Computed values

V_O near the interfaces of SiO2 on the two polar faces of 4H-SiC, 2.6 Å inside the amorphous SiO2 layer from interface 1, which it forms with the Si face ((0001)) of 4H-SiC; TASK (remark: one site in one model; a metastable level in HSE06; the carrier is trapped on other atoms nearby; the same calculation in HSE06 missed its lab check); Et − Ev (+2/+1), 4H-SiC 0.70 eV
amorphous In-Ga oxide (In:Ga = 1:1), O atom (bonded to 2 In and 1 Ga at 1.82 to 2.10 Å), defect-free, quenched sample 6; LAK on r²SCAN geometries (remark: such values missed their lab check; a learned potential made the glass); electric quadrupole coupling constant C_Q of the O-17 nucleus 4.50 MHz
Sb2Te3 (diantimony tritelluride), recoiling Sb atom, tetradymite structure, PKA bonded to 6 Te, 140-atom supercell at 0 K, r2SCAN+rVV10 lattice constants, recoil direction [-0.07 1 -0.93 -0.04], 44° off the nearest bond direction, impact parameter 2.0 Å to the Sb atom 3.8 Å ahead, single trajectory at a PKA energy of 9.95 eV; HSE06 on r²SCAN geometries (remark: not checked against measurements); total formation energy of the relaxed residual defects 2.57 eV
Ta2N in P-3m1, free-standing 0.65 nm diameter [0001] nanowire, 12 atoms per repeat, as Ta8N4, 300 K, current along the wire; PBEsol on rescaled r²SCAN geometries (remark: not checked against measurements); G_ball 1.48 G₀; Sharvin conductance per unit cross section GSh/A 0.352 ×10¹⁵ S/m²; ballistic conductance per area normalized to the bulk value 0.386; fraction of bulk conductivity at the same constant scattering time 0.0575; majority-spin fraction of the ballistic conductance 65 %